DFT results

| compound | symmetry | method | result |
|---|---|---|---|
| Rh₃IrB₃ | R3̄ | r2SCAN meta-GGA | electric field gradient (EFG) Vzz at iridium nuclei -0.81 ×10²¹ V/m²; Ir-site field-gradient asymmetry parameter 0.00; Ir quadrupolar coupling constant CQ (absolute value) 16.0 MHz; highest Ir NQR frequency 7.99 MHz |
| NiCo₃Cr₈S₁₆ | Pmm2 | r2SCAN meta-GGA | sulfur 3p occupation number per atom 4.7; centre of gravity of the occupied S 3p states with respect to the top of the valence band -3.45 eV |